First-principles data

At the r²SCAN level, CsHg2Sb3 [Cmcm] shows a computed band gap of 0.00 eV.
At the r2SCAN0 level, B4F4O4 [I4/mmm] shows a computed band gap of 9.48 eV.
At the HSE06 level, AsGeLaO6 [P312] shows a computed band gap of 5.83 eV.
At the r²SCAN level, Al3NaO9Ti2 [P-3] shows a computed band gap of 3.79 eV.